First-principles data

formula; symmetry; system; theory; result
L12 TiIr3; -; ε_biax = +2% in the (001) plane; r2SCAN; "density of states within about 0.2 eV of the Fermi level 0.653 states/eV per atom; mean Fermi velocity 4.937 10⁵ m/s; energy relative to the unstrained cell 16.64 meV/atom; mean in-plane stress, positive in tension 9.031 GPa"
NaRb2TlI6 (sodium rubidium thallium iodide); R-3, No. 148; -; SevenNet-0 (machine-learned potential); lowest optical phonon at the zone centre (negative if imaginary) 19.62 cm⁻¹